InGaSe3 (space group C2/m, No. 12) was studied in DFT (r2SCAN), where its hole effective mass (harmonic mean over directions) equals 0.866 mₑ.
NaS (space group I4/mmm, No. 139) was studied in DFT (r2SCAN) (remark: doubtful), where its hole effective mass (harmonic mean over directions) equals 1.098 mₑ.
GeSeS (space group Pc, No. 7) was studied in rev-vdW-DF2, where its hole effective mass (harmonic mean over directions) equals 0.467 mₑ.
Mg2MnSe3 (space group Imm2) was studied in DFT (PBEsol) (remark: not the ground state; doubtful), where its hole effective mass (harmonic mean over directions) equals 0.436 mₑ.
Cs3KNa2As2 (space group C2/m, No. 12) was studied in r²SCAN-L (remark: doubtful: the gap is so narrow that the bands may be inverted), where its hole effective mass (harmonic mean over directions) equals 1.470 mₑ.
BaCuAgO2 (space group C2/c, No. 15) was studied in DFT (r2SCAN), where its hole effective mass (harmonic mean over directions) equals 0.955 mₑ, its median optical transition energy equals 5.449 eV and its E_mix (ref. BaCu2O2 and BaAg2O2, both I41/amd) equals -10.36 meV per atom.
MgZn3Se2TeS (space group Cm, No. 8) was studied in r²SCAN-L, where its hole effective mass (harmonic mean over directions) equals 0.363 mₑ and its E_mix (ref. MgZn3Se2Te2 and MgZn3Se2S2, both Cmm2) equals 16.35 meV per atom.
ScSbO4 (space group P21/c, No. 14) was studied in SCAN+rVV10, where its hole effective mass (harmonic mean over directions) equals 1.800 mₑ.
Within DFT (LDA), Rb2K2AuBr2Cl (space group P2/m, No. 10) (remark: doubtful) is found to have a hole effective mass (harmonic mean over directions) of 1.443 mₑ.
SrPtH4 (space group Immm) was studied in DFT (r2SCAN), where its hole effective mass (harmonic mean over directions) equals 0.488 mₑ.
Zn3HgV4O14 (space group C2, No. 5) was studied in DFT (r2SCAN), where its hole effective mass (harmonic mean over directions) equals 2.266 mₑ and its median optical transition energy equals 5.897 eV.
Within r²SCAN+D3(BJ), an isolated sheet of InAt3 (space group C2/m, No. 12) (1 ML) is found to have a hole effective mass (harmonic mean over directions) of 0.499 mₑ.